Computed values

Task: estimate the r2SCAN meta-GGA result for Cu2SrZn2Zr (No. 164).
Answer: cell volume per atom 19.8 Å³ per atom

Task: estimate the vdW-DF2 result for KRbSb2Sn2 (No. 99).
Answer: cell volume per atom 43.0 Å³ per atom

Q: What does MACE-MPA-0+D3(BJ) (machine-learned potential) give for AsCa2K2Sb (No. 99)?
A: The cell volume per atom is 33.9 Å³ per atom.

Q: What does rVV10 give for H4SnP2F2 (C2/m) (-1% biaxial strain in the (001) plane)?
A: The cell volume per atom is 14.5 Å³ per atom.

Q: What does r2SCAN+SOC give for Ca2GaSi3 (No. 25)?
A: The cell volume per atom is 20.8 Å³ per atom.

Task: estimate the DFT-LDA result for CuGaHfPd (No. 216).
Answer: cell volume per atom 14.7 Å³ per atom

Q: What does rev-vdW-DF2 give for InGaSSe (P3m1) (+0.75% biaxial strain in the (0001) plane)?
A: The cell volume per atom is 25.8 Å³ per atom.

Q: What does DFT (PBEsol) give for In3S3Sb (No. 8)?
A: The cell volume per atom is 30.5 Å³ per atom.

Task: estimate the MACE-MPA-0+D3(BJ) (machine-learned potential) result for C2Cu2N2OS (No. 6) (remark: doubtful: it relaxed to a cell whose proportions differ from the given one's by over 8%).
Answer: cell volume per atom 14.7 Å³ per atom

Task: estimate the DFT (PBEsol) result for Ag2MgSe4Sn (No. 121) (-0.5% (100) biaxial strain).
Answer: cell volume per atom 26.7 Å³ per atom

Q: What does HSE06 hybrid DFT give for Al2Au2LaZn (No. 164)?
A: The cell volume per atom is 20.3 Å³ per atom.

Q: What does DFT (PBEsol) give for SrTa2S5O (Cm) (+1% uniaxial strain along [001])?
A: The cell volume per atom is 21.7 Å³ per atom.